At the DFT-HSE06 level, neutral antisite silicon on the tin sublattice (Si_Sn) in SnSi5CGe5 [Pmm2] (48-atom cell, μi = μi(pure element)) (remark: doubtful: it includes the strain energy of another functional's geometry) shows an E_f of -0.6 eV.
At the DFT-HSE06 level, a neutral antimony-site vacancy (V_Sb) (5-fold site) in Ni4MgCa2Sb3 [P-4m2] (30-atom cell, μi = μi(pure element)) (remark: doubtful: it includes the strain energy of another functional's geometry) shows an E_f of 3.5 eV.
At the DFT-HSE06 level, a (001) slab of W6Ta5Hf [Immm] (20.5-Å-thick slab) shows a computed energy gap of 0.0 eV.
According to r2SCAN+SOC, a (110) slab of InHfSc2 [P4/mmm] (6.9-Å-thick slab) has an E_surf of 1.3 J m-2.
At the DFT-HSE06 level, a (0001) slab of Sn3Cu2 [R-3c] (5.2-Å-thick slab) shows an E_vac − EF of 3.9 eV.
According to DFT-HSE06, a zinc-for-platinum substitution (Zn_Pt) (next to 6 Pt and 6 Sc) in Pt2Sc [Fddd] (1 of 16 replaced) has a mean density of states in a window of roughly ±0.4 eV centred on EF of 0.201 states/eV per atom.
At the PET-OMat-S (machine-learned potential) level, Al6Cu [Fmmm] shows a mean atomic volume of 16 A^3/atom.
At the SevenNet-l3i5 (machine-learned potential) level, GaNi2Hf2Sb [I-42d] shows an enthalpy of formation of -0.6 eV per atom.
At the HSE03 level, the (010) surface of Ga4BNP4 [Cm] (3.6 Å film) shows a computed energy gap of 2.4 eV.
According to HSEsol, a (001) slab of Ti5Se4 [I4/m] (3.4-Å-thick slab) has an E_vac − E_CBM of 3.6 eV.
According to vdW-DF-cx, NbRbCsCl4Br2 [I-4m2] has a bulk modulus B0 of 19 GPa.
At the DFT-PBEsol level, a neutral oxygen-site vacancy (V_O) (next to 1 Fe) in FeRuSr4O8 [Cmmm] (28-atom supercell) shows a mean density of states in a window of roughly ±0.4 eV centred on EF of 0.423 states/eV per atom, a spin polarisation of the electronic states near the Fermi level of -27.97 %, a net spin magnetisation per cell of 10.15 Bohr magnetons and a max. atomic spin moment ms of 3.121 Bohr magnetons.